[ωB97M-V//PBE0-D3(BJ)] gas-phase reaction TiCl4(NH3) → TiCl4 + NH3 (remark: not checked against measurements): bond dissociation enthalpy at 298 K = 65.2 kJ/mol, Gibbs energy of reaction at 298 K and 1 bar = 24 kJ/mol, Gibbs energy of reaction at 500 K and 1 bar = -4 kJ/mol, Gibbs energy of reaction at 700 K and 1 bar = -31 kJ/mol
[ωB97M-V//PBE0-D3(BJ)] gas-phase reaction B(NMe2)(OH)2 → B(NMe2)(OH) + OH (remark: not checked against measurements): bond dissociation enthalpy at 298 K = 602.4 kJ/mol, Gibbs energy of reaction at 298 K and 1 bar = 554 kJ/mol, Gibbs energy of reaction at 500 K and 1 bar = 520 kJ/mol, Gibbs energy of reaction at 700 K and 1 bar = 486 kJ/mol
[r2SCAN-D4//PBE0-D3(BJ)] the gas-phase reaction SnCl2(PMe3) → SnCl2 + PMe3 (remark: not checked against measurements): bond dissociation enthalpy at 298 K = 111.7 kJ/mol
[r2SCAN-D4//PBE0-D3(BJ)] the gas-phase reaction In(dmap)3 → In(dmap)2 + dmap, dmap: 1-dimethylamino-2-propoxo (remark: not checked against measurements): bond dissociation enthalpy at 298 K = 301.9 kJ/mol
[ωB97M-V//PBE0-D3(BJ)] gas-phase reaction Mg(dmap)2 → Mg(dmap) + dmap, dmap: 1-dimethylamino-2-propoxo (remark: not checked against measurements): bond dissociation enthalpy at 298 K = 499.8 kJ/mol, Gibbs energy of reaction at 298 K and 1 bar = 434 kJ/mol, Gibbs energy of reaction at 500 K and 1 bar = 387 kJ/mol, Gibbs energy of reaction at 700 K and 1 bar = 340 kJ/mol
[CCSD(T)//PBE0-D3(BJ)] gas-phase reaction BiHCl2 → BiCl2 + H (remark: not checked against measurements): bond dissociation enthalpy at 298 K = 224.7 kJ/mol
[CCSD(T)//PBE0-D3(BJ)] the gas-phase reaction AlMeCl2(PMe3) → AlMeCl2 + PMe3: bond dissociation enthalpy at 298 K = 121.3 kJ/mol
[ωB97M-V//PBE0-D3(BJ)] gas-phase reaction Sn(NMe2)3(OiPr) → Sn(NMe2)3 + OiPr (remark: not checked against measurements): bond dissociation enthalpy at 298 K = 318.8 kJ/mol, Gibbs energy of reaction at 298 K and 1 bar = 262 kJ/mol, Gibbs energy of reaction at 500 K and 1 bar = 221 kJ/mol, Gibbs energy of reaction at 700 K and 1 bar = 180 kJ/mol
[ωB97M(2)//PBE0-D3(BJ)] gas-phase reaction Mo(C4H6)(CO)4 → Mo(CO)4 + butadiene, C4H6: butadiene (remark: not checked against measurements): bond dissociation enthalpy at 298 K = 231.0 kJ/mol
[ωB97M(2)//PBE0-D3(BJ)] gas-phase reaction TeH(CF3) → TeH + CF3 (remark: spin-orbit coupling is treated only roughly): bond dissociation enthalpy at 298 K = 216.1 kJ/mol
[ωB97M(2)//PBE0-D3(BJ)] gas-phase reaction SiCl2(OH)2 → SiCl2(OH) + OH (remark: not checked against measurements): bond dissociation enthalpy at 298 K = 555.0 kJ/mol
[CCSD(T)//PBE0-D3(BJ)] gas-phase reaction Bi(OH)2 → Bi(OH) + OH (remark: not checked against measurements): bond dissociation enthalpy at 298 K = 256.5 kJ/mol
[PBE0-D3(BJ)] the gas-phase reaction ReO3I → ReO3 + I: bond dissociation enthalpy at 298 K = 282.5 kJ/mol, reaction entropy at 298 K and 1 bar = 138 J/(mol K)
[r2SCAN-D4//PBE0-D3(BJ)] the gas-phase reaction AlMe2I → AlMe2 + I (remark: not checked against measurements): bond dissociation enthalpy at 298 K = 352.8 kJ/mol
[ωB97M-V//PBE0-D3(BJ)] gas-phase reaction In(NEt2)3 → In(NEt2)2 + NEt2 (remark: not checked against measurements): bond dissociation enthalpy at 298 K = 236.2 kJ/mol, Gibbs energy of reaction at 298 K and 1 bar = 173 kJ/mol, Gibbs energy of reaction at 500 K and 1 bar = 129 kJ/mol, Gibbs energy of reaction at 700 K and 1 bar = 85 kJ/mol
[PBE0-D3(BJ)] the gas-phase reaction SiF3(Me-amd) → SiF3 + Me-amd, Me-amd: N,N'-dimethylacetamidinato (remark: not checked against measurements): bond dissociation enthalpy at 298 K = 443.5 kJ/mol, reaction entropy at 298 K and 1 bar = 193 J/(mol K)